DFT results

[r2SCAN+D4] ThTe2I2 in C2/m: magnitude of the exchange splitting of the valence band edge = 0.00 eV
[a calculation of effective masses (r2SCAN on HSE06's structure, without spin-orbit coupling)] AlSi₃As in Cc: magnitude of the exchange splitting of the valence band edge = 0.00 eV, larger of mean me* and mean mh* at the r²SCAN level = 0.34 m_0
[a calculation of effective masses (r2SCAN on HSE06's structure, without spin-orbit coupling)] cadmium metagermanate (CdGeO₃) in P-31c: magnitude of the exchange splitting of the valence band edge = 0.00 eV
[a calculation of effective masses (r2SCAN on HSE06's structure, without spin-orbit coupling)] GaCuGe₂P₄ in I-4: magnitude of the exchange splitting of the valence band edge = 0.00 eV, larger of mean me* and mean mh* at the r²SCAN level = 0.37 m_0
[a calculation of effective masses (r2SCAN on HSE06's structure, without spin-orbit coupling)] pyrite-type cadmium peroxide: magnitude of the exchange splitting of the valence band edge = 0.00 eV, larger of mean me* and mean mh* at the r²SCAN level = 2.83 m_0
[a calculation of effective masses (r2SCAN on HSE06's structure, without spin-orbit coupling)] Al₃Li₅Si₂P₂ in P-4m2: magnitude of the exchange splitting of the valence band edge = 0.00 eV, larger of mean me* and mean mh* at the r²SCAN level = 0.37 m_0
[a calculation of effective masses (r2SCAN on HSE06's structure, without spin-orbit coupling)] Na₂GeTeO₆ in R3: magnitude of the exchange splitting of the valence band edge = 0.00 eV
[a calculation of effective masses (r2SCAN on HSE06's structure, without spin-orbit coupling)] defect chalcopyrite cadmium aluminum sulfide: magnitude of the exchange splitting of the valence band edge = 0.00 eV
[a calculation of effective masses (r2SCAN on HSE06+D3's structure, without spin-orbit coupling)] Mn₂CaP₂ in P-3m1: magnitude of the exchange splitting of the valence band edge = 0.00 eV
[a calculation of effective masses (r2SCAN on HSE06's structure, without spin-orbit coupling)] AlInO₂ in P2₁3: magnitude of the exchange splitting of the valence band edge = 0.00 eV
[a calculation of effective masses (r2SCAN on HSE06's structure, without spin-orbit coupling)] ScLuN₂ in P4/mmm: magnitude of the exchange splitting of the valence band edge = 0.00 eV, larger of mean me* and mean mh* at the r²SCAN level = 0.42 m_0
[a calculation of effective masses (r2SCAN on HSE06's structure, without spin-orbit coupling)] lead indium tantalate (Pb₂InTaO₆) in R3: magnitude of the exchange splitting of the valence band edge = 0.00 eV
[a calculation of effective masses (r2SCAN on HSE06's structure, without spin-orbit coupling)] orthorhombic dicalcium silicide: magnitude of the exchange splitting of the valence band edge = 0.00 eV, larger of mean me* and mean mh* at the r²SCAN level = 0.57 m_0
[a calculation of effective masses (r2SCAN on HSE06's structure, without spin-orbit coupling)] 2H-CuYO₂ in P6₃/mmc: magnitude of the exchange splitting of the valence band edge = 0.00 eV